Hg4TaCl6 [C2/m] by r2SCAN+rVV10 -> middle principal plasma frequency normalised by the highest 0.98
Co1 P1 Ti1 [Pnma] by DFT-r2SCAN (remark: only rough, in a semimetal) -> middle principal plasma frequency normalised by the highest 0.94
Ba3 Bi4 O12 Rb1 [R32] by DFT-r2SCAN -> middle principal plasma frequency normalised by the highest 0.81, imaginary part of the interband dielectric function averaged over 800–2500 nm 3.6, average 700–1350 nm optical absorption per particle volume for a small spherical nanoparticle in water 37.7 μm² per μm³, average 400–700 nm optical absorption per particle volume for a small spherical nanoparticle in water 8.1 μm² per μm³
LiSc2O3 [C2/m] by DFT-r2SCAN -> middle principal plasma frequency normalised by the highest 0.99, imaginary part of the interband dielectric function averaged over 800–2500 nm 1.2, average 700–1350 nm optical absorption per particle volume for a small spherical nanoparticle in water 31.2 μm² per μm³, average 400–700 nm optical absorption per particle volume for a small spherical nanoparticle in water 27.1 μm² per μm³
Pt2 Sc1 Zr1 [Fm-3m] by DFT-r2SCAN -> middle principal plasma frequency normalised by the highest 1
ordered LiMg₀.₅Cd₀.₅ [F-43m] by DFT-r2SCAN -> middle principal plasma frequency normalised by the highest 1